Compound  Symmetry  System  Method  Result
As2BGa  P-4m2  pressure: 3 GPa  HSE06  computed smallest direct gap 1.350 eV
Al2MgO6Ti  R3  uniaxially strained by -1.2% along [0001]  rigid-ion Morse (force field)  volume 9.3 Å^3/atom